| formula | symmetry | case | method | remark | defect formation energy [eV] |
|---|---|---|---|---|---|
| Ga3Al2P4As | Imm2, No. 44 | neutral V_Ga center (next to 2 As and 2 P), 30-atom cell, from the pure elements | DFT (PBE) | - | 3.8 |
| ordered Hf0.75Zr0.25O2 | P2/m, No. 10 | neutral V_O center (site 4 of 4), 24-atom cell, from the pure elements | DFT (PBEsol) | doubtful: it includes the strain energy of another functional's geometry | 7.2 |